Simulation summary

With RPBE ΔSCF on r2SCAN+rVV10 geometries, we obtain for a Cl atom (bonded to Al, and to Si of the surface; one of 2 alike) of intact adsorbed AlMeCl2 on bare CoSi2(111), ending in a Si-Co-Si trilayer (coverage 0.91 per nm²) (remark: its lab check passed, but had no case like this; at best metastable, as a reacted form is lower) a core-level Cl 2p3/2 binding energy (from the Fermi level, calibrated to one measured line) of 199.03 eV.